Computed values

Formula & Symmetry & Theory & Formation energy per atom [eV atom⁻¹] & observed \\
\hline
Ca2NdN2Cl & P-3m1 & vdW-DF-cx & -1.69 & - \\
Ba4Sr4Ca4H5F19 & P-42m & HSE06 & -3.30 & - \\
KNaBaBi3ReO13 & P-3 & vdW-DF-cx & -1.52 & - \\
CaAcMgPI4 & P3m1 & r²SCAN & -1.56 & - \\
CsGdZnSe3 & Cmcm & r²SCAN+rVV10 & -1.64 & - \\
RbSc13Ti6S32 & P2/m & r²SCAN+rVV10 & -1.92 & - \\
NaLiS3 & P-1 & r²SCAN & -0.83 & - \\
Ca3N2 & Pbcn & r²SCAN & -0.93 & Ca3N2 (Ia-3): formation enthalpy = -439.6 kJ/mol (298 K) \\
Sc2CF2 & P-3m1 & r²SCAN & -2.70 & - \\
TiSb2 & I4/mcm & r²SCAN+rVV10 & -0.45 & - \\
Hf2TiO6 & P2_1/c & r²SCAN & -3.62 & - \\
Zr2O(AsO4)2 & Cmce & r²SCAN0 & -2.51 & - \\
Y7Ni22 & Fm-3m & r²SCAN & -0.30 & - \\
Pd2GaSb & P2_1/c & r²SCAN & -0.51 & - \\
CoNiSi & Pmc21 & r²SCAN & -0.41 & - \\
Ge3Te2O12 & R-3 & HSE06 & -1.09 & - \\